compound; space group; method; remark; mixing enthalpy with respect to R-3m MgCN2 and R-3m MgGeN2 [meV/atom]
Mg3Ge2CN6; C2/m; WC; doubtful: it includes the strain energy of another functional's geometry; 396.7